First-principles data

rhodium silicide (Rh2Si) [Pnma], Co2Si-type structure, axes b < a < c, in tension along [010], other stresses relaxed
functional: DFT-PBEsol
remark: the same calculation in r2SCAN missed its lab check; in r2SCAN an instability sets in before the peak
tensile σ_ideal (first true-stress peak): 21.6 GPa

Ge [Fd-3m], ordered alloy with Bi on 1 of 16 Ge sites, neutral Ge15Bi cell of symmetry F-43m, in tension along [111], other stresses relaxed
functional: DFT-PBEsol
remark: not checked against measurements; earlier instabilities weren't tested
tensile σ_ideal (first true-stress peak): 10.9 GPa
engineering tensile strain at peak stress: 17.5 %
solute-induced relative change in the host's ideal strength in tension: -19.9 %

ZrO2 [P21/c], baddeleyite structure, axes a < b < c, β = 99°, in tension along [100], other stresses relaxed
functional: RPBE
remark: the same calculation in r2SCAN missed its lab check; the functionals may not fail in the same way; the crystal gives way abruptly
tensile σ_ideal (first true-stress peak): 12.0 GPa

Ru (ruthenium metal) [P6_3/mmc], periodically ordered alloy containing 1 Ti_Ru per 16 Ru lattice sites, neutral Ru15Ti cell of symmetry P-6m2, in tension along [0001], other stresses relaxed
functional: DFT-PBEsol
remark: not checked against measurements; earlier instabilities weren't tested; the pure host has one before its peak
tensile σ_ideal (first true-stress peak): 39.1 GPa
engineering tensile strain at peak stress: 12.5 %
solute-induced relative change in the host's ideal strength in tension: -17.9 %